Formula & Symmetry & System & Method & Remark & Highest Γ-point phonon frequency [1/cm] \\
\hline
ordered Cd0.5Hg0.5Se & Cm & +1.5% biaxial strain in the (001) plane & PET-MAD-S 1.6+D3(BJ) (machine-learned potential) & without LO-TO splitting & 182 \\
ordered Ca2Pd2Zn0.5Cd0.5 & C2/m & - & DFT-PBEsol & without LO-TO splitting & 219 \\
Ir1 Mg1 Ru1 Ti1 & F-43m & - & DFT-HSE06 & without LO-TO splitting & 352 \\
Ag2 Be1 S4 Ti1 & I-42m & - & DFT-PBEsol & without LO-TO splitting & 479 \\
ordered In0.75Al0.25P & R3m & +0.75% shear strain between [11-20] and [0001] & DFT-r2SCAN & without LO-TO splitting & 437 \\
H1 O1 Se1 Y1 & P21/m & - & DFT-PBEsol & without LO-TO splitting & 3451 \\
Ni2 W1 & Immm & +1% biaxial strain in the (001) plane & DFT-r2SCAN & without LO-TO splitting & 270 \\
Cu1 P1 S1 & Pmn21 & - & DFT-HSE06 & without LO-TO splitting & 537 \\
L10 CoPd & - & - & optB88-vdW & without LO-TO splitting & 220 \\
FeSi-type RuSi & - & +3% uniaxial strain along [001] & DFT-HSE06 & without LO-TO splitting & 457 \\
ordered Zr0.5Ti0.5GeSb & P4mm & - & DFT-PBEsol & without LO-TO splitting & 260 \\
Ag2Ga2STe3 & C2 & at 1.5 GPa & DFT-HSE06 & without LO-TO splitting & 332 \\